At the RPBE level, a non-defective In-O bond near the Al2O3-on-In0.5Ga0.5As(001) interface (cation-terminated) (0.5 Å into the amorphous Al2O3 from interface 1, the upper cation-terminated (001) face of In0.5Ga0.5As against Al2O3, total charge 0, reaction: In-O + H2O → In-OH + H-O) (remark: one path at one site in one model; not checked against measurements) shows an energy of the initial state with respect to the neutral site plus free H2O of 1.09 eV and an ETS − E(site⁰) − E(H2O, gas) of 1.55 eV. At the HISS level, an O vacancy near the interface of HfO2/SiO2 on Si(001) (model 2) (0.5 Å into the Si from interface 1, the upper (001) face of Si against SiO2, total charge 0, reaction: Si-Si + H2O → Si-OH + H-Si) (remark: one path at one site in one model; not checked against measurements) shows an energy of the initial state with respect to the neutral site plus free H2O of -0.29 eV, an ETS − E(site⁰) − E(H2O, gas) of 1.24 eV and an EFS relative to neutral site + H2O(g) of -0.61 eV.